ωB97X-D3(BJ) run on gaseous Al(OSiH3), name: (siloxo)aluminium finished: vibrational zero-point energy = 0.804 eV, harmonic frequency of the softest vibrational mode = 75 cm^-1, ω_max (harmonic) = 2247 cm^-1
ωB97X-D3(BJ) run on gaseous PtOBr⁻, triplet, anion of: bromooxoplatinum finished: vibrational zero-point energy = 0.082 eV